Simulation summary

| Compound | System | Theory | Remark | Result |
|---|---|---|---|---|
| the aqueous cleavage of the As-O bond of As(OH)2-OAs(OH)2 (a cluster model of the native oxide of a III-V compound of As) by water | 3 further explicit waters, in pure water, associative path | r²SCAN-D4/SMD//B3LYP-D4 | this method missed its lab check; no saddle was found, so a constrained structure stands in for it; in ωB97M-V/SMD it lies below a neighboring minimum, so is no barrier from that side | G(TS2) − G(separated reactants) for the As–O bond-breaking step at 25 °C 70.6 kJ mol⁻¹ |
| one W atom on freestanding single-layer h-BN with an isolated B monovacancy | at the saddle point for penetration through the sheet | r²SCAN+rVV10 | - | out-of-plane distance from the centre plane of the sheet 0.07 Å; atoms-in-molecules (AIM) charge on W 1.53 e; m_Hirshfeld(W) 0.68 μ_B; net spin moment 1 μ_B; shortest W–N distance d_min 1.86 Å; shortest W–B distance d_min 2.43 Å |
| amorphous InGaZnO4 of low density (5.24 g/cm³) | O atom (bonded to 1 In, 1 Ga and 1 Zn at 1.86 to 2.17 Å), defect-free, quenched sample 4 | HSE06 on r²SCAN geometries | such values missed their lab check; a learned potential made the glass | oxygen-17 quadrupolar coupling C_Q 6.31 MHz |
| gas-phase dissociation Ir(EtCp) → Ir + EtCp | - | CCSD(T)//ωB97X-D3(BJ) | not checked against measurements; some of this molecule's thresholds have a large triples correction; includes a large, rough spin-orbit shift | bond dissociation energy D_0 3.10 eV |
| bare Co(0001) | reaction [C4H7O]* + Ru(EtCp)2 → EtCp* + [C4H7O]Ru(EtCp)* (Ru(EtCp)2 = bis(ethylcyclopentadienyl)ruthenium) at a full inhibitor layer of butanal (bound by butanal → C4H7O* + ½ H2; 6.1 per nm²), less one molecule per cell,, 1.47 nm² cell | optB88-vdW//r²SCAN+rVV10 | not checked against measurements; a structure isn't fully relaxed; from a constrained structure, not a true saddle; the reference layer relaxed to a lower form | apparent activation energy relative to the separated reactants 5.40 eV; activation energy from the adsorbed state 6.11 eV |
| RuAl(001)/PbTiO3(001)/RuAl(001) capacitor (P4mm film, Ru-terminated electrodes) under short-circuit boundary conditions | ferroelectric thickness 17 cation layers, TiO2 terminal planes, CsCl-structure RuAl contacts strained to match the film, ideally abrupt interfaces, one domain | TASK on r²SCAN+rVV10 geometries | the same calculation in HSE06 missed its lab check; the electrode is strained by up to 8.0%; carriers spilled into the film in r2SCAN+rVV10, so barriers and fields reflect a pinned band edge, not the interface | Φ_n (P pointing away from the interface) 0.83 eV; φ_Bn at the interface where P points from the film into the electrode -0.31 eV; depth of the valence-band maximum below the electrode Fermi level (P away from the interface) 1.68 eV; hole barrier Φ_h at the interface with positive bound polarization charge 2.83 eV |
| AlN(10-10) passivated with one NH2 group on every outermost Al and one H atom on every outermost N | gain peak (mostly the rock of CH3 bonded to N) in the infrared difference spectrum (after less before, reacting groups only, field normal to the surface, 20 cm-1 line width) of the step N-H* + Hf(NMe2)4 → N-Hf(NMe2)3* + HNMe2, 0.9 nm² supercell | r²SCAN+rVV10 | noisy force constants; the product may have lower forms | wave number (harmonic) 1265 cm^-1 |
| SiI3* decomposition to SiI2* + I* on the Si termination of C49-TiSi2(021) in the a < c < b cell setting | - | r²SCAN+rVV10//rev-vdW-DF2 | the same calculation in rev-vdW-DF2 missed its lab check; the surface itself rearranges; an adsorbate has partly split; DFT didn't follow the whole path; the saddle is mainly another motion than the bond's breaking | reaction barrier measured from the adsorbed reactant 0.04 eV |